the gas-phase reaction SiCl3(CH2CH2CH3) + cyclo[OSiH2OSiH2OSiH2OSiH2] → SiCl2(CH2CH2CH3)(OSiH2OSiH2OSiH2OSiH2Cl), second reactant: a molecular model of a siloxane ring of four Si; surface modeled: silica; ωB97X-D3(BJ); Hirshfeld charge on the less positive Si at the reaction site in the product 0.41 e; Hirshfeld charge on the more positive Si at the reaction site in the product 0.43 e
insertion channel of the gas-phase SiH2 + SiH3CH3 reaction leading to CH3SiH2SiH3; ωB97X-D3(BJ); Hirshfeld charge on the less positive Si at the reaction site in the product 0.19 e; Hirshfeld charge on the more positive Si at the reaction site in the product 0.23 e
gas-phase reaction Si(CH3)2(N(CH3)2)2 + cyclo[CH2SiH2CH2SiH2] → Si(CH3)2(N(CH3)2)(CH2SiH2CH2SiH2N(CH3)2), second reactant: a molecular model of a carbosilane ring of two Si; surface modeled: a low-k organosilicate; ωB97X-D3(BJ); Hirshfeld charge on the less positive Si at the reaction site in the product 0.36 e; Hirshfeld charge on the more positive Si at the reaction site in the product 0.41 e
the gas-phase reaction Si(CH3)3(NHSi(CH3)3) + Si(O)(OSiH3)2 → Si(CH3)3(NHSi(OSiH3)2(OSi(CH3)3)), second reactant: a molecular model of a silanone, which is an Si=O; surface modeled: silica; ωB97X-D3(BJ); Hirshfeld charge on the less positive Si at the reaction site in the product 0.46 e; Hirshfeld charge on the more positive Si at the reaction site in the product 0.57 e